Simulation summary

Compound; Symmetry; Case; Method; Result
intermetallic EuCu; Pm-3m, #221; 151Eu Mössbauer spectroscopy; DFT-r2SCAN; "Eu isomer shift δ (vs. EuF3) -5.4 mm/s; Eu quadrupole interaction eQV_zz 0.00 mm/s"
EuInGe2O7; C2, #5; 151Eu Mössbauer spectroscopy; DFT-r2SCAN; Eu isomer shift δ (vs. EuF3) 1.9 mm/s
RbEu(SeO4)2; C2/m, #12; 151Eu Mössbauer spectroscopy; DFT-r2SCAN; Eu isomer shift δ (vs. EuF3) 1.3 mm/s
intermetallic EuThPd2; P21/m, #11; 151Eu Mössbauer spectroscopy; DFT-r2SCAN; "Eu isomer shift δ (vs. EuF3) -5.8 mm/s; Eu quadrupole interaction eQV_zz 3.61 mm/s; Eu-site V_zz 2.88 ×10²¹ V/m²; asymmetry parameter η of the Eu EFG tensor 0.55"
europium magnesium neptunium oxide Eu2MgNpO6; C2/m, #12; 151Eu Mössbauer spectroscopy; DFT-r2SCAN; Eu isomer shift δ (vs. EuF3) -6.5 mm/s
EuB12H12; P31c, #159; 151Eu Mössbauer spectroscopy; DFT-r2SCAN; "Eu isomer shift δ (vs. EuF3) -15.2 mm/s; Eu quadrupole interaction eQV_zz -6.08 mm/s; Eu-site V_zz -4.84 ×10²¹ V/m²; asymmetry parameter η of the Eu EFG tensor 0.00"
K3Eu(PO4)2; P21/m; 151Eu Mössbauer spectrum; DFT-r2SCAN; Eu isomer shift δ (vs. EuF3) 0.6 mm/s
Eu2LuS3; P-3m1; 151Eu Mössbauer spectrum; DFT-r2SCAN; "Eu isomer shift δ (vs. EuF3) -10.5 mm/s; Eu quadrupole interaction eQV_zz -2.59 mm/s; Eu-site V_zz -2.06 ×10²¹ V/m²; asymmetry parameter η of the Eu EFG tensor 0.00"